## dimerized Si(100)-(2×1) with one terminal Si-H bond per dimer atom, etch step (*Si)2(*SiH)SiCl + HF(g) → (*Si)2SiClF + *SiH2 (HF breaking the Si-Si dimer bond), cell area 1.18 nm²
transition-state theory on HSE06-D3(BJ)//r2SCAN+rVV10 with a ωB97M-V cluster correction results
remark: r2SCAN+rVV10 missed its lab check on barriers
log10 reaction rate (s⁻¹ per free site, from gas, 1 Torr, 25 °C): -21.0
log10 reaction rate (s⁻¹ per free site, from gas, 1 Torr, 250 °C): -10.7
log10 reaction rate (s⁻¹ per free site, from gas, 1 Torr, 600 °C): -5.0
log10 of the rate constant in s⁻¹ for reaction from the adsorbed state at 25 °C: -15.8
log10 of the rate constant in s⁻¹ for reaction from the adsorbed state at 250 °C: -3.6
log10 of the rate constant in s⁻¹ for reaction from the adsorbed state at 600 °C: 2.9

## hydroxylated α-cristobalite SiO2(101) (4.9 OH/nm², single silanols), etch step (*O)3SnF + HF(g) → (*O)2SnF2···*OH (HF adding across the Sn-O back bond; Sn in place of the reacting Si atom), cell area 1.63 nm²
transition-state theory on rev-vdW-DF2//r2SCAN+rVV10 results
remark: r2SCAN+rVV10 missed its lab check on barriers
log10 reaction rate (s⁻¹ per free site, from gas, 1 Torr, 600 °C): 4.2